Calculated properties

1. C10H7P3 (P-1): r2SCAN+D3(BJ) (remark: doubtful) effective mass of electrons 1.02 m_e